First-principles data

Q: What does r2SCAN ΔSCF give for an O atom (neighbours Ga at 1.84 Å (which has 4 O), Zn at 1.88 Å (4 O), Zn at 1.91 Å (4 O)) in a-GaZnO (Ga:Zn = 1:5) (defect-free, quenched sample 4) (remark: not checked against measurements; a learned potential made the glass)?
A: The core-level O 1s binding-energy shift (relative to its element's mean in the defect-free film) is 0.05 eV.

Q: What does BEEF-vdW on rev-vdW-DF2 geometries give for an ordered monolayer of the thiol C12H26S (R-SH → RS* + ½ H2, R = dodecyl) on clean Cu(110) (5.58 molecules per nm², 1 per cell) (remark: not checked against measurements)?
A: The work function of the uncoated surface is 4.65 eV.